Simulation summary

With LDA, we obtain for trigonal SnPtS4 (P3m1, trigonal) (superlattice period 2 + 2) (remark: doubtful: it includes the strain energy of another functional's geometry) a formation energy of -0.51 eV per atom. Calculations on tetragonal Rh3In (I4/mmm, tetragonal) (cell parameters taken from Pd3In) with r²SCAN yield a bulk resistivity at room temperature of 62.8 micro-ohm cm. Calculations on trigonal BaY2S3 (P-3m1, trigonal) with PBEsol (remark: without LO-TO splitting) yield a highest-frequency Γ mode without LO–TO splitting of 291 cm-1. Calculations on orthorhombic MgPb3S2Se2 (Pmm2, orthorhombic) with HSE06 yield a volume per atom of 26.0 Å3/atom. With PBEsol, we obtain for K2CdTiO4 (I-4) a compression modulus of 44 GPa. With MACE-MPA-0 (machine-learned potential), we obtain for monoclinic MgPb2As2 (C2/m, monoclinic) a volume per atom of 27.4 Å3/atom. Calculations on orthorhombic Er2Ni2Sn (Immm, orthorhombic) (cell parameters taken from Y2Ni2Sn) with PBEsol yield a D(E) averaged from about 0.2 eV below to about 0.2 eV above E_F of 3.020 states/eV per atom, a spin polarisation in the vicinity of the Fermi level of -81.82 % and a maximum spin magnetic moment on a single atom of 2.542 Bohr magnetons. With r2SCAN+SOC, we obtain for cubic Hf2RuCu (Fm-3m, cubic) (+1.6% uniaxial strain parallel to [110]) a D(E) averaged from about 0.2 eV below to about 0.2 eV above E_F of 0.653 states/eV per atom, an average Fermi velocity of 3.648 10⁵ m/s, a total energy per atom referenced to zero strain of 1.947 meV per atom and a uniaxial stress (tension positive) of 2.366 GPa. Calculations on Mg5ZnO6 (P-3m1) (at 5 GPa) with PBEsol+D3 yield a volume per atom of 9.1 Å3/atom. With DD-r2SCANH, we obtain for cinnabar (HgS) (P3221) (+3% biaxial strain in the (0001) plane, other dimensions held) a calculated minimum vertical band gap of 2.731 eV. As measured, unstrained HgS (P3121) has a band gap of 2.0 eV (red form). With r²SCAN, we obtain for Sc2Co5NiB4 (Cmmm) a formation energy of -0.49 eV per atom. With PBEsol, we obtain for Sr2AlTaO6 (R-3) a volume per atom of 11.7 Å3/atom. With PET-OMAD-S (machine-learned potential), we obtain for SrZrO2S (P4mm) a minimum optical phonon frequency ω_min at the Γ point (imaginary modes negative) of 141.1 cm-1, a directionally averaged lattice thermal conductivity κ_L at 300 K of 11.90 W/mK, a κ_ph(300 K) perpendicular to the c axis of 14.10 W/mK, a lattice thermal conductivity parallel to c (300 K) of 7.494 W/mK and an orientation-averaged phonon thermal conductivity at 300 K for isotopically pure material of 12.01 W/mK. With PBEsol, we obtain for monoclinic Si2GeAl (Cm, monoclinic) (cell parameters taken from Si2GeSn) a D(E) averaged from about 0.2 eV below to about 0.2 eV above E_F of 0.377 states/eV per atom, an average Fermi velocity of 7.896 10⁵ m/s, a ħω_p (directional average) of 6.706 eV and a direction-averaged ρλ of 10.89 10⁻¹⁶ Ω m². With HSE06, we obtain for Hg4S3Se (Pmm2) a calculated E_g of 0.19 eV. Calculations on monoclinic Y6AlGaSe4 (C2/m, monoclinic) (biaxially strained by +1.5% in the (001) plane) with PET-OMAD-S (machine-learned potential) (remark: without LO-TO splitting) yield a highest-frequency Γ mode without LO–TO splitting of 290 cm-1. Calculations on hexagonal BaPtZn (P63/mmc, hexagonal) (-1% uniaxial strain parallel to [11-20]) with PET-OMat-S (machine-learned potential) yield a volume per atom of 26.9 Å3/atom. Calculations on orthorhombic Ru5Pb3 (Cmmm, orthorhombic) with PBEsol (remark: without LO-TO splitting) yield a highest-frequency Γ mode without LO–TO splitting of 196 cm-1. Calculations on tetragonal Ga3BN2P2 (P-4m2, tetragonal) with PBEsol (remark: without LO-TO splitting) yield a highest-frequency Γ mode without LO–TO splitting of 709 cm-1. With HSE06, we obtain for tetragonal Na2TlPSe4 (I-42m, tetragonal) a calculated E_g of 2.78 eV. With DD-RSH-CAM, we obtain for TiSeHI (Cm) a calculated E_g of 1.65 eV. With r²SCAN, we obtain for stannite Cu2HgSiTe4 (biaxially strained by +1% in the (110) plane) a calculated minimum vertical band gap of 0.250 eV. With HSE06, we obtain for hexagonal Y3PdAl5 (P-62m, hexagonal) a D(E) averaged from about 0.2 eV below to about 0.2 eV above E_F of 0.243 states/eV per atom. Calculations on orthorhombic ZnHgS2 (Pmn21, orthorhombic) (+1.5% biaxial strain parallel to (001), zero out-of-plane strain) with PET-OMAD-S (machine-learned potential) (remark: without LO-TO splitting) yield a highest-frequency Γ mode without LO–TO splitting of 309 cm-1. Calculations on monoclinic CaLi2SiSTe3 (Cm, monoclinic) with PBEsol yield a calculated minimum vertical band gap of 0.750 eV. With r²SCAN, we obtain for orthorhombic Ca2ThTe4 (Cmmm, orthorhombic) a directionally averaged hole effective mass (harmonic mean) of 1.028 m0. Calculations on orthorhombic BaSrCdP2 (Cmc21, orthorhombic) (cell parameters taken from BaSrZnP2) with HSE06 yield a mean distance to the closest neighbouring atom of 2.789 Å and a mean bond length between the Cd site and its 4 nearest neighbours of 2.664 Å. Calculations on tetragonal ZnAlBO4 (I-4, tetragonal) with OFR2 yield a volume per atom of 10.2 Å3/atom. Calculations on tetragonal LiAgAl2 (P4/mmm, tetragonal) with PBEsol yield a volume per atom of 15.5 Å3/atom. Calculations on cubic NaSrP (F-43m, cubic) with PBEsol yield an ε(0) of 10.1. Calculations on trigonal CsKPbF6 (P3m1, trigonal) (biaxially strained by -1% in the (0001) plane) with PBEsol yield a total energy per atom referenced to zero strain of 0.497 meV per atom and a mean in-plane stress (negative in compression) of -0.436 GPa. With PBEsol, we obtain for PdPtB2 (I-4m2) (at 4.5 GPa) (remark: without LO-TO splitting) a highest-frequency Γ mode without LO–TO splitting of 996 cm-1.